DFT results

r2SCAN meta-GGA gives the (110) HfWO₄ surface in I4₁md (t_film = 7.2 Å) a mean NN distance of 1.923 Å, a film thickness (nucleus to nucleus) of 7.074 Å and a shortest interatomic contact of 1.813 Å. HSE06 hybrid DFT predicts that the (100) WSi₂C₃ surface in I-4m2 (t_film = 4.7 Å) (remark: doubtful: it includes the strain energy of another functional's geometry) has a γ_surf of 1.8 J/m². r2SCAN meta-GGA predicts that a neutral Al vacancy (site 6 of 6) in Al6P2As3Sb in Pmm2 (24-atom cell) (remark: doubtful) has a net spin magnetization integrated over the cell of 0.000 μB and a max. atomic spin moment ms of 0.000 μB. DFT-LDA predicts that a 2D sheet of MoO₂Cl₂ in Cc (2-layer slab) has an average electron effective mass of 0.95 mₑ.